When substitutional V on the Si site at a pure-edge threading dislocation (b = a) in silicon carbide [P6_3mc] (4H stacking, [0001] line with b = 1/3⟨11-20⟩, glide on (1-100), lowest-energy reconstruction found for the core, single defect per 10.1 Å length of dislocation) is calculated with HSE06 on r2SCAN geometries (remark: the same calculation in r2SCAN missed its lab check in Si; may not be converged with the cell's size; a better reconstructed core would probably bind less), the segregation energy from the bulk (charge state 0) to the dislocation core (charge state -1), Fermi level at mid-gap, sign chosen so that positive means attraction is 2.44 eV, the segregation energy to the dislocation for charge state +1, sign chosen so that positive means attraction is 2.31 eV, the segregation energy to the dislocation for charge state 0, sign chosen so that positive means attraction is 2.30 eV and the segregation energy to the dislocation for charge state -1, sign chosen so that positive means attraction is 2.82 eV.